First-principles data

Task: estimate the r²SCAN result for the (100) surface of RbKMgH4 (I4mm) (4.1 Å film).
Answer: ionization potential 3.73 eV

Task: estimate the TM result for a sheet of PdSnSe4 (P2/m) (2 layers).
Answer: ionization potential 5.57 eV

Q: What does SCAN+rVV10 give for the CdSiN2(010) surface (No. 33) (thickness t = 13.3 Å)?
A: The ionization potential is 5.76 eV.

Task: estimate the r²SCAN result for the Bi4S5Se(010) surface (No. 12) (thickness t = 4.0 Å).
Answer: ionization potential 5.69 eV

Task: estimate the GGA-PBEsol result for the Mg2Ba3As4(010) surface (No. 12) (thickness t = 9.1 Å).
Answer: ionization potential 2.98 eV

Q: What does r²SCAN give for the (100) surface of MgZn2Te3 (I-4m2) (8.7 Å film)?
A: The ionization potential is 5.67 eV.

Q: What does HISS give for the Sn3GeSe4(110) surface (No. 13) (thickness t = 10.5 Å)?
A: The ionization potential is 4.50 eV.

Task: estimate the HLE16 result for the Cu2GeS2Te(100) surface (No. 44) (thickness t = 3.9 Å).
Answer: ionization potential 6.41 eV

Q: What does vdW-DF give for a sheet of In2Ga2Se3Te (Pm) (2 layers) (remark: doubtful)?
A: The ionization potential is 5.49 eV.

Task: estimate the r2SCAN+D3(BJ)-ATM result for the PdRb2SSe(100) surface (No. 36) (thickness t = 3.7 Å).
Answer: ionization potential 3.03 eV

Q: What does HSE06@PBE give for a (010)-oriented surface of barium disulfide (BaS2) (No. 15) (thickness t = 9.4 Å)?
A: The ionization potential is 5.03 eV.

Task: estimate the HLE16 result for a sheet of PbMnBr4 (P2/m) (1 layer).
Answer: ionization potential 8.53 eV

Q: What does DFT-LDA give for a (100)-oriented surface of cadmium(II) sulfide (CdS) (No. 136) (thickness t = 10.6 Å)?
A: The ionization potential is 6.14 eV.
In the lab, CdS (phase not stated) shows an ionisation energy of 7.26 eV (photothreshold).

Q: What does r2SCAN+D3(BJ)+SOC give for a two-dimensional crystal of InBi3Sb2Te9 (No. 8) (1-layer) (remark: doubtful)?
A: The ionization potential is 5.24 eV.

Task: estimate the optB86b-vdW result for a two-dimensional crystal of ZrHf2S3Se3 (No. 157) (thickness of 3 layers).
Answer: ionization potential 5.95 eV

Task: estimate the WC result for the (010) surface of Ca2PF (Pmmn) (8.5 Å film).
Answer: ionization potential 2.15 eV

Q: What does optPBE-vdW give for the Pb4SSe2Te(110) surface (No. 123) (thickness t = 15.4 Å)?
A: The ionization potential is 4.48 eV.

Q: What does GGA-PBEsol give for the YLuO4(010) surface (No. 8) (thickness t = 5.4 Å)?
A: The ionization potential is 3.85 eV.

Q: What does HISS give for the PbBa2F6(100) surface (No. 71) (thickness t = 8.6 Å)?
A: The ionization potential is 7.34 eV.

Q: What does GGA-PBEsol give for the scheelite lutetium vanadate(101) surface (thickness t = 13.5 Å)?
A: The ionization potential is 6.13 eV.

Q: What does GGA-PBEsol give for the (110) surface of Ba2Sn3O8 (C2/m) (11.4 Å film)?
A: The ionization potential is 4.99 eV.

Task: estimate the HSE result for the Bi2AgO3F(010) surface (No. 11) (thickness t = 7.1 Å).
Answer: ionization potential 5.98 eV

Q: What does HISS give for the (100) surface of MgZnO2 (P-4m2) (14.6 Å film)?
A: The ionization potential is 7.15 eV.

Task: estimate the r²SCAN result for the GaInPSb(010) surface (No. 8) (thickness t = 4.2 Å).
Answer: ionization potential 5.33 eV

Q: What does HSE give for a (100)-oriented surface of silver zinc phosphate (AgZnPO4) (No. 82) (thickness t = 10.2 Å)?
A: The ionization potential is 8.01 eV.

Task: estimate the AM05 result for the MgLiCl2Br(001) surface (No. 11) (thickness t = 9.0 Å).
Answer: ionization potential 7.61 eV

Task: estimate the HSE result for the (11-20) surface of K4ZnSb2 (R-3m) (8.9 Å film).
Answer: ionization potential 3.30 eV

Task: estimate the r²SCAN result for the NaBC(11-20) surface (No. 194) (thickness t = 4.2 Å).
Answer: ionization potential 3.34 eV

Task: estimate the N12-SX result for the (11-20) surface of Rb2HfF6 (P-3m1) (6.1 Å film).
Answer: ionization potential 9.58 eV

Task: estimate the TASK result for the HgTl2GeTe4(100) surface (No. 121) (thickness t = 12.5 Å).
Answer: ionization potential 5.39 eV

Task: estimate the r2SCAN+D3(BJ)-ATM result for the AlVO3(001) surface (No. 11) (thickness t = 14.0 Å) (remark: not the ground state).
Answer: ionization potential 5.84 eV

Task: estimate the r²SCAN result for the Rb5H3Cl2(010) surface (No. 12) (thickness t = 8.7 Å) (remark: doubtful: the cells may differ in a second way, such as a distortion that only some of them made, so their differences needn't come from the stated change).
Answer: ionization potential 3.71 eV